{"compound": "Au2CoSn", "space_group": "Fm-3m", "method": "r2SCAN", "remark": "not the ground state; doubtful; without LO-TO splitting", "ω_max(Γ) [cm-1]": 122}
{"compound": "WIrCu4", "space_group": "F-43m", "method": "PBEsol", "remark": "without LO-TO splitting", "ω_max(Γ) [cm-1]": 424}
{"compound": "GeTe3", "space_group": "P4/mmm", "method": "MACE-MPA-0 (machine-learned potential)", "remark": "without LO-TO splitting", "ω_max(Γ) [cm-1]": 125}
{"compound": "Pb2ZrO4", "space_group": "I4/mmm", "method": "vdW-DF", "remark": "without LO-TO splitting", "ω_max(Γ) [cm-1]": 517}
{"compound": "BaAgAl3", "space_group": "I4mm", "method": "HSE06", "remark": "without LO-TO splitting", "ω_max(Γ) [cm-1]": 291}
{"compound": "InGa6Sb3As4", "space_group": "R3m", "method": "SevenNet-l3i5 (machine-learned potential)", "remark": "without LO-TO splitting", "ω_max(Γ) [cm-1]": 226}
{"compound": "LaNiSn", "space_group": "P-62m", "method": "MACE-MPA-0 (machine-learned potential)", "remark": "without LO-TO splitting", "ω_max(Γ) [cm-1]": 164}
{"compound": "Mg3Be2Se4Te", "space_group": "Imm2", "method": "PET-OMAD-S (machine-learned potential)", "remark": "without LO-TO splitting", "ω_max(Γ) [cm-1]": 499}
{"compound": "IrCo2PdSi4", "space_group": "Pmmm", "method": "PET-OMat-S (machine-learned potential)", "remark": "without LO-TO splitting", "ω_max(Γ) [cm-1]": 354}
{"compound": "C6H4Br2O2Se", "space_group": "Pc", "system": "1.5 GPa", "method": "rVV10", "remark": "without LO-TO splitting", "ω_max(Γ) [cm-1]": 3073}
{"compound": "Rb2AgCoCl6", "space_group": "P-3m1", "method": "LDA", "remark": "without LO-TO splitting", "ω_max(Γ) [cm-1]": 345}
{"compound": "V3Co2Pt", "space_group": "P4/mmm", "method": "PBEsol", "remark": "without LO-TO splitting", "ω_max(Γ) [cm-1]": 285}
{"compound": "Ca5Cd4Al", "space_group": "P4/mmm", "method": "PET-OMAD-S (machine-learned potential)", "remark": "without LO-TO splitting", "ω_max(Γ) [cm-1]": 211}
{"compound": "AlTi4Mo5", "space_group": "P4/mmm", "method": "PET-OMAD-S (machine-learned potential)", "remark": "without LO-TO splitting", "ω_max(Γ) [cm-1]": 353}
{"compound": "CH3SiNO", "space_group": "Pnma", "system": "6 GPa", "method": "HSE06+D3(BJ)", "remark": "without LO-TO splitting", "ω_max(Γ) [cm-1]": 2418}
{"compound": "FePb2SeTe2", "space_group": "C2/m", "method": "MACE-MPA-0 (machine-learned potential)", "remark": "without LO-TO splitting", "ω_max(Γ) [cm-1]": 169}
{"compound": "Mg2Hg2SeTe3", "space_group": "P3m1", "method": "MACE-MPA-0 (machine-learned potential)", "remark": "without LO-TO splitting", "ω_max(Γ) [cm-1]": 246}
{"compound": "FeCoPb", "space_group": "P63/mmc", "method": "PET-OMat-S (machine-learned potential)", "remark": "without LO-TO splitting", "ω_max(Γ) [cm-1]": 209}
{"compound": "HgTi2C", "space_group": "R-3m", "method": "PET-OMat-S (machine-learned potential)", "remark": "without LO-TO splitting", "ω_max(Γ) [cm-1]": 629}
{"compound": "Pd7Sn3", "space_group": "C2/m", "method": "PBEsol", "remark": "without LO-TO splitting", "ω_max(Γ) [cm-1]": 201}
{"compound": "Sr2AgBi", "space_group": "Fm-3m", "method": "PBEsol", "remark": "without LO-TO splitting", "ω_max(Γ) [cm-1]": 114}
{"compound": "delta-TiH2", "space_group": "Fm-3m", "system": "+1% [110] uniaxial strain", "method": "LDA", "remark": "doubtful: the cells may differ in a second way, such as a distortion that only some of them made, so their differences needn't come from the stated change; without LO-TO splitting", "ω_max(Γ) [cm-1]": 1401}
{"compound": "NiPdAu7", "space_group": "P-31m", "method": "PET-OMat-S (machine-learned potential)", "remark": "without LO-TO splitting", "ω_max(Γ) [cm-1]": 187}
{"compound": "PdCo3SiGe3", "space_group": "Cm", "method": "MACE-MPA-0 (machine-learned potential)", "remark": "without LO-TO splitting", "ω_max(Γ) [cm-1]": 397}
{"compound": "1T-PtSe2", "space_group": "P-3m1", "system": "under biaxial strain of +1.5% in the (0001) plane", "method": "rev-vdW-DF2", "remark": "without LO-TO splitting", "ω_max(Γ) [cm-1]": 209}
{"compound": "In2H2FBr3", "space_group": "P3m1", "method": "PET-MAD-S 1.6+D3(BJ) (machine-learned potential)", "remark": "without LO-TO splitting", "ω_max(Γ) [cm-1]": 934}
{"compound": "YVNi4", "space_group": "F-43m", "method": "PET-OMat-S (machine-learned potential)", "remark": "not the ground state; without LO-TO splitting", "ω_max(Γ) [cm-1]": 319}
{"compound": "YTiPt6", "space_group": "P4/mmm", "method": "PBEsol", "remark": "without LO-TO splitting", "ω_max(Γ) [cm-1]": 242}
{"compound": "Ag8In", "space_group": "I4/mmm", "method": "PBEsol", "remark": "without LO-TO splitting", "ω_max(Γ) [cm-1]": 152}
{"compound": "KHg2Cl5", "space_group": "Immm", "method": "vdW-DF-cx", "remark": "doubtful: it relaxed to a cell whose proportions differ from the given one's by over 8%; without LO-TO splitting", "ω_max(Γ) [cm-1]": 261}
{"compound": "MoCu3Co2", "space_group": "P-6m2", "method": "MACE-MPA-0 (machine-learned potential)", "remark": "without LO-TO splitting", "ω_max(Γ) [cm-1]": 236}
{"compound": "C7H5Bi", "space_group": "Pc", "method": "PET-OMAD-S+D3(BJ) (machine-learned potential)", "remark": "without LO-TO splitting", "ω_max(Γ) [cm-1]": 3299}